1. rhombohedral Ga₂Ru₃V₃ [R3m, no. 160]: vdW-DF3-opt2 (remark: doubtful: it includes the strain energy of another functional's geometry) formation energy -0.35 eV/atom
2. trigonal Bi₂Pb₂S₅ [P-3m1, no. 164], nanosheet, 1-layer: rev-vdW-DF2 formation energy -0.53 eV/atom
3. cubic Ge₄Si₃Ta [P-43m, no. 215]: GGA-PBEsol formation energy 0.43 eV/atom
4. tetragonal AgPdZr [I4mm, no. 107]: MACE-MPA-0 (machine-learned potential) formation energy -0.47 eV/atom